Simulation summary

Within HSE06 on r2SCAN geometries, a Zn atom (bonded to 4 O; 3.06 Å from the defect) at an O vacancy (charge 0; the missing O was bonded to 2 In and 2 Zn; nearest metals In at 1.8 Å, Zn at 1.8 Å, Zn at 2.5 Å, In at 2.7 Å and Zn at 3.1 Å) in amorphous oxide of In and Zn in the atomic ratio 1:2 (remark: such values missed their lab check; a learned potential made the glass; the sign means little, as η is near 1) is found to have a quadrupole coupling C_Q of ⁶⁷Zn of -16.9 MHz. Al(hexafluoroacetylacetonate)(CH₃)* → Al(CH₃)* + hexafluoroacetylacetonate* on Rh(100) (hfac: hexafluoroacetylacetonate) was studied in rev-vdW-DF2, where its Al-O distance in the transition state (breaking bond) equals 3.60 Å, its magnitude of the transition state's imaginary frequency (rigid slab) equals 77 cm-1, its net Bader charge on the adsorbate in the transition state equals 0.15 e and its zero-point correction to the forward barrier equals -0.04 eV. Within DD-PBE0 on HSE06 geometries, F on O's site next to Y on Zr's site in monoclinic ZrO2 (space group P21/c) (charge -1, spin 1/2, on the O site with 3 Zr at a mean 2.09 Å, about C1 symmetry, nucleus: Zr with 7 O at 2.05 to 2.29 Å, 5.71 Å from the atom with the most spin) is found to have a net spin on the atom (in its Voronoi cell) of 0.009 electrons. near-interface P vacancy in a pseudomorphic In₀.₅Ga₀.₅P/GaAs(001) heterostructure (3.5 angstroms inside the In₀.₅Ga₀.₅P from interface 1, at a site with 2 Ga and 2 In bonds) was studied in TASK (remark: one site in one model; includes a wider rearrangement of the stack; not converged with the cell's size; the same calculation in HSE06 missed its lab check), where its effective correlation energy U (charge -2) equals 0.00 eV. An unsupported nanowire of diameter 1.19 nm with its axis along [110], made of Al2 Sc1 (space group Fd-3m, No. 227) (wire stoichiometry Al₂₂Sc₁₁, 33 atoms in the 1D unit cell) was studied in PBEsol on rescaled r2SCAN geometries (remark: this method missed its lab check on elements' work functions), where its work function equals 3.91 eV. Ge on Ga's site next to Mn on Ga's site in wurtzite GaN (space group P63mc) (charge 0, spin 5/2, about C1 symmetry, nucleus: Ge with 4 N at 1.83 to 1.89 Å, part of the defect, 3.21 Å from the atom with the most spin) was studied in PBEsol on HSE06 geometries, where its quadrupole coupling eQVzz/h of ⁷³Ge equals 15.3 MHz and its net spin on the atom (in its Voronoi cell) equals 0.016 electrons. Within PBEsol on HSE06 geometries, the Mg(Al)–Hf(Al) pair in θ-aluminum(III) oxide (charge -1, spin 1/2, on the Al site with 6 O at a mean 1.93 Å and the Al site with 6 O at a mean 1.93 Å, about C1 symmetry, nucleus: Al with 4 O at 1.75 to 1.80 Å, 3.01 Å from the atom with the most spin) (remark: the isotropic part lacks core polarization) is found to have an isotropic ²⁷Al hyperfine coupling a of 33.5 MHz and an axial ²⁷Al hyperfine coupling b (A∥ = a + 2b) of 5.85 MHz. Within r2SCAN, Hf₀.₅Zr₀.₅O₂ (polar orthorhombic Pca2₁) doped with Na on 6.25% of the cation sublattice and charge-balanced by vacancies on 4.69% of O sites (fully relaxed, single Hf₁₅Zr₁₅Na₂O₆₁ SQS) (remark: not checked against measurements) is found to have a lattice constant a of 5.240 Å, a lattice constant b of 5.063 Å and a lattice constant c of 5.115 Å. Within transition-state theory on PBEsol with r2SCAN+rVV10's prefactor, Pd adatom at a close-packed Cu(100) step (remark: the same calculation in r2SCAN+rVV10 missed its lab check on barriers; the prefactor is assumed, and may be tenfold off) is found to have a rate per path of descending the step by exchange (25 °C) of 20 s⁻¹, a rate per path of descending the step by exchange (100 °C) of 3500 s⁻¹, a rate per path of descending the step by exchange (250 °C) of 1.3e+06 s⁻¹ and a rate per path of descending the step by exchange (400 °C) of 3.4e+07 s⁻¹. Within HSE06, a Rhᵢ center in 4H-carborundum (4H polytype, charge 0, spin 1/2, about C1 symmetry, nucleus: Si with 4 C at 1.78 to 1.89 Å, 5.3 Å from the atom with the most spin) (remark: the isotropic part lacks core polarization) is found to have an isotropic ²⁹Si hyperfine coupling a of -19.2 MHz and an axial ²⁹Si hyperfine coupling b (A∥ = a + 2b) of -2.55 MHz. Within ωB97M-V/SMD//B3LYP-D4 with 12 explicit outer waters, the aqueous half-reaction [TiCl3(H2O)3]⁺ + e⁻ ⇌ [TiCl3(H2O)3] (remark: the method's mean absolute error on like measurements is 0.19 V) is found to have a standard reduction potential vs SHE of 0.76 V. A C(S) center in ordered ZnSe₀.₂₅S₀.₇₅ (space group P-43m, No. 215) (alloy with an ordered atomic arrangement) was studied in HSE06, where its emission width at 300 K (hole capture at charge -2) equals 0.42 eV. the reaction Co(CO)3(NO)* → Co(CO)3* + NO* on Co/Si-terminated CoSi(100) precovered with 3.4 CO per nm² (1.17 nm² cell) was studied in optB88-vdW//rev-vdW-DF2 (remark: the same calculation in rev-vdW-DF2 missed its lab check on clean surfaces' barriers; the barrier may be too high, as the path starts above the reactants' lowest state), where its energy of the transition state relative to the gas-phase reactant equals -1.54 eV. Mg5 cluster on Pt(111) (adsorption only, no surface reaction) was studied in r2SCAN+rVV10 (remark: this method missed its lab check; the program warned about an electronic state), where its energy of the heaped or upright form less the flat-lying form equals 1.72 eV. Within r2SCAN+rVV10, the reaction Si-F + H2S → Si-SH + HF of one molecule with one Si-F bond in fluorosilicate glass (SiOF) with 7% F (modelled as Si36F8O68) (at one 1.58 Å bond picked as typical, with the attacked Si bonded to F at 1.58, O at 1.60, O at 1.60 and O at 1.62 Å, and the leaving F to 1 Si) (remark: not checked against measurements; the glass is a bond-switching model) is found to have an energy of the molecule beside the bond before it reacts (relative to the free gas and the empty glass) of -0.49 eV. An O atom (bonded to 2 In and 1 Zn at 1.99 to 2.09 Å) in amorphous oxide of In and Zn in the atomic ratio 2:1 (defect-free quenched configuration #7) was studied in r2SCAN (remark: such values missed their lab check; a learned potential made the glass), where its quadrupole coupling C_Q of ¹⁷O equals -2.93 MHz and its field-gradient asymmetry η equals 0.72.